Computed values

zirconium osmium telluride ZrOsTe (F-43m), (110) face / r²SCAN / surface energy: 1.4 J/m^2
beryllium molybdenum nitride BeMoN2 (R3m), (10-14) face / r²SCAN (remark: may be polar) / surface energy: 2.7 J/m^2
HoErOsB6 (Pbam), (311) surface / r2SCAN+rVV10 / surface energy: 2.8 J/m^2
barium tin sulfide BaSnS2 (P2_1/c), (110) face / r²SCAN / surface energy: 0.3 J/m^2
ordered ZnBe4Se3.5S1.5 (P1), (100) face / r2SCAN+rVV10 / surface energy: 0.6 J/m^2
HgInKRb2S3Te (P2_1/c), (011) face / r²SCAN / surface energy: 0.2 J/m^2
cesium tantalum tungsten nitride CsTaWN4 (I-4), (101) face / r2SCAN+rVV10 (remark: may be polar) / surface energy: 1.5 J/m^2
LaMoO28Si8Y6 (P1), (001) face / r²SCAN / surface energy: 1.1 J/m^2
copper iodide CuI (Cmcm), (150) face / r2SCAN+rVV10 / surface energy: 0.1 J/m^2
BO6Y3 (Cmc2_1), (021) face / r²SCAN / surface energy: 1.0 J/m^2
BeCr2O4 (Pnma), (201) surface / r²SCAN (remark: may be polar) / surface energy: 2.0 J/m^2
silver niobium oxide Ag2Nb7O19 (C2), (20-1) face / r²SCAN / surface energy: 0.8 J/m^2